DFT results

r2SCAN molecular dynamics predicts that the O PKA in MgO (Fm3̄m, no. 225) (PKA bonded to 6 Mg, 184-atom supercell, T = 0 K, recoil about 3° off [100] and 3° from the direction to a bonded neighbor, impact parameter 0.1 Å with the Mg atom 2.1 Å ahead) has a highest kinetic energy reached by any atom except the primary knock-on atom after a recoil of 88.7 eV of 65.9 eV, a highest kinetic energy reached by any atom except the primary knock-on atom after a recoil of 97.2 eV of 72.6 eV and a highest kinetic energy reached by any atom except the primary knock-on atom after a recoil of 106 eV of 79.1 eV. r2SCAN molecular dynamics gives the N PKA in Si₃N₄ (182-atom β-Si₃N₄ cell at 0 K, struck atom outside the threefold axes with 3 bonds to Si, momentum directed along [0.1 -0.05 -0.05 1], 38° from the direction of a bonded neighbour, Si atom at forward distance 1.4 Å and lateral offset 1.1 Å) a highest kinetic energy reached by any atom except the primary knock-on atom after a recoil of 11.9 eV of 1.8 eV, a highest kinetic energy reached by any atom except the primary knock-on atom after a recoil of 14.3 eV of 2.1 eV, a highest kinetic energy reached by any atom except the primary knock-on atom after a recoil of 17.2 eV of 2.4 eV, a highest kinetic energy reached by any atom except the primary knock-on atom after a recoil of 18.8 eV of 2.6 eV and a highest kinetic energy reached by any atom except the primary knock-on atom after a recoil of 20.6 eV of 2.7 eV. r2SCAN molecular dynamics gives the N PKA in AlN (P6₃mc, no. 186) (wurtzite, coordinated by 4 Al, 192-atom supercell at 0 K, recoil direction about 3° from [0001̄] and 3° from the direction to a bonded neighbor, impact parameter 0.1 Å with the Al atom 1.9 Å ahead) a highest kinetic energy reached by any atom except the primary knock-on atom after a recoil of 11.9 eV of 6.4 eV, a highest kinetic energy reached by any atom except the primary knock-on atom after a recoil of 14.3 eV of 8.0 eV, a highest kinetic energy reached by any atom except the primary knock-on atom after a recoil of 17.2 eV of 10.1 eV, a highest kinetic energy reached by any atom except the primary knock-on atom after a recoil of 20.6 eV of 12.5 eV, a highest kinetic energy reached by any atom except the primary knock-on atom after a recoil of 24.8 eV of 15.7 eV and a highest kinetic energy reached by any atom except the primary knock-on atom after a recoil of 29.7 eV of 19.3 eV. r2SCAN molecular dynamics gives the C PKA in C (Fd3̄m, no. 227) (PKA bonded to 4 C, 184-atom supercell, T = 0 K, recoil about 3° off [111] and 3° from the direction to a bonded neighbor, impact parameter 0.1 Å with the C atom 1.5 Å ahead) a highest kinetic energy reached by any atom except the primary knock-on atom after a recoil of 11.9 eV of 5.1 eV, a highest kinetic energy reached by any atom except the primary knock-on atom after a recoil of 17.2 eV of 8.5 eV, a highest kinetic energy reached by any atom except the primary knock-on atom after a recoil of 24.8 eV of 13.8 eV, a highest kinetic energy reached by any atom except the primary knock-on atom after a recoil of 29.7 eV of 17.4 eV, a highest kinetic energy reached by any atom except the primary knock-on atom after a recoil of 32.6 eV of 19.8 eV and a highest kinetic energy reached by any atom except the primary knock-on atom after a recoil of 35.7 eV of 22.1 eV. r2SCAN molecular dynamics predicts that a recoiling As atom in GaAs (F-43m) (bonded to 4 Ga, 144-atom cell at 0 K, kicked along [-0.08 -1 -0.75], 33° from pointing at a bonded neighbour, on a line that passes 0.6 Å from the As atom 4.0 Å ahead) has a highest kinetic energy reached by any atom except the primary knock-on atom after a recoil of 22.6 eV of 5.6 eV and a highest kinetic energy reached by any atom except the primary knock-on atom after a recoil of 24.8 eV of 6.0 eV. r2SCAN molecular dynamics predicts that a recoiling O atom in HfO2 (monoclinic baddeleyite structure, axes a < b < c, β = 99°, bonded to 4 Hf, 192-atom cell at 0 K, kicked along [0.99 -1 -0.94], 71° from pointing at a bonded neighbour, on a line that passes 0.1 Å from the O atom 3.6 Å ahead) (remark: may be off, as a trajectory didn't conserve energy well) has a highest kinetic energy reached by any atom except the primary knock-on atom after a recoil of 13.1 eV of 2.6 eV and a highest kinetic energy reached by any atom except the primary knock-on atom after a recoil of 14.3 eV of 2.4 eV. r2SCAN molecular dynamics predicts that the Si PKA in Si (Fd3̄m, no. 227) (struck atom bonded to 4 Si, 144 atoms per cell, 0 K, momentum transfer along [0.33 0.32 1], 30° off the direction to a bonded atom, Si lying 2.0 Å downrange at a lateral offset of 1.2 Å) has a highest kinetic energy reached by any atom except the primary knock-on atom after a recoil of 22.6 eV of 6.6 eV and a highest kinetic energy reached by any atom except the primary knock-on atom after a recoil of 24.8 eV of 7.1 eV. r2SCAN molecular dynamics predicts that the Al PKA in Al₂O₃ (structure: corundum, PKA coordination: 6 O, cell: 190 atoms, temperature: 0 K, recoil angle to [112̄0]: ~3°, angle from head-on to a bonded neighbor: 29°, impact parameter: 0.2 Å (Al atom 4.8 Å ahead)) has a highest kinetic energy reached by any atom except the primary knock-on atom after a recoil of 11.9 eV of 2.9 eV, a highest kinetic energy reached by any atom except the primary knock-on atom after a recoil of 17.2 eV of 4.3 eV, a highest kinetic energy reached by any atom except the primary knock-on atom after a recoil of 20.6 eV of 5.2 eV, a highest kinetic energy reached by any atom except the primary knock-on atom after a recoil of 24.8 eV of 6.1 eV, a highest kinetic energy reached by any atom except the primary knock-on atom after a recoil of 29.7 eV of 7.3 eV and a highest kinetic energy reached by any atom except the primary knock-on atom after a recoil of 35.7 eV of 8.6 eV. r2SCAN molecular dynamics gives the O PKA in SiO₂ (α-quartz form, 0 K, 180-atom system, knock-on in the [1 -0.75 -0.25 0.2] direction of an atom with 2 bonded Si neighbours, aimed 66° away from one, initial line of flight missing the O site 3.0 Å ahead by 1.4 Å) (remark: may be off, as a trajectory didn't conserve energy well) a highest kinetic energy reached by any atom except the primary knock-on atom after a recoil of 15.7 eV of 0.8 eV and a highest kinetic energy reached by any atom except the primary knock-on atom after a recoil of 17.2 eV of 1.1 eV. r2SCAN molecular dynamics gives the Si PKA in SiC (P6₃mc, no. 186) (4H structure, one of the nonequivalent lattice sites, 4-fold coordinated by C, 192-atom simulation cell, T = 0 K, initial velocity along [0.71 0.07 -0.78 1] at 22° to a nearest-neighbor direction, aimed 0.7 Å wide of the C atom 1.8 Å ahead) a highest kinetic energy reached by any atom except the primary knock-on atom after a recoil of 11.9 eV of 3.9 eV, a highest kinetic energy reached by any atom except the primary knock-on atom after a recoil of 17.2 eV of 6.0 eV, a highest kinetic energy reached by any atom except the primary knock-on atom after a recoil of 20.6 eV of 7.4 eV, a highest kinetic energy reached by any atom except the primary knock-on atom after a recoil of 24.8 eV of 9.1 eV, a highest kinetic energy reached by any atom except the primary knock-on atom after a recoil of 29.7 eV of 11.0 eV and a highest kinetic energy reached by any atom except the primary knock-on atom after a recoil of 35.7 eV of 13.3 eV. r2SCAN molecular dynamics predicts that a recoiling Si atom in SiGe (F-43m) (bonded to 4 Ge, 144-atom cell at 0 K, kicked about 3° off [100], 53° from pointing at a bonded neighbour, on a line that passes 1.8 Å from the Ge atom 4.2 Å ahead) has a highest kinetic energy reached by any atom except the primary knock-on atom after a recoil of 6.91 eV of 0.9 eV, a highest kinetic energy reached by any atom except the primary knock-on atom after a recoil of 9.95 eV of 1.5 eV, a highest kinetic energy reached by any atom except the primary knock-on atom after a recoil of 11.9 eV of 1.8 eV, a highest kinetic energy reached by any atom except the primary knock-on atom after a recoil of 14.3 eV of 1.8 eV, a highest kinetic energy reached by any atom except the primary knock-on atom after a recoil of 17.2 eV of 2.8 eV and a highest kinetic energy reached by any atom except the primary knock-on atom after a recoil of 18.8 eV of 4.1 eV. r2SCAN molecular dynamics predicts that the Ge PKA in Ge (Fd3̄m, no. 227) (struck atom bonded to 4 Ge, 144 atoms per cell, 0 K, momentum transfer along [-0.04 -0.73 1], 35° off the direction to a bonded atom, Ge lying 4.0 Å downrange at a lateral offset of 0.6 Å) has a highest kinetic energy reached by any atom except the primary knock-on atom after a recoil of 20.6 eV of 4.6 eV, a highest kinetic energy reached by any atom except the primary knock-on atom after a recoil of 24.8 eV of 5.2 eV, a highest kinetic energy reached by any atom except the primary knock-on atom after a recoil of 29.7 eV of 5.7 eV, a highest kinetic energy reached by any atom except the primary knock-on atom after a recoil of 35.7 eV of 7.0 eV, a highest kinetic energy reached by any atom except the primary knock-on atom after a recoil of 42.8 eV of 10.4 eV and a highest kinetic energy reached by any atom except the primary knock-on atom after a recoil of 46.9 eV of 12.6 eV.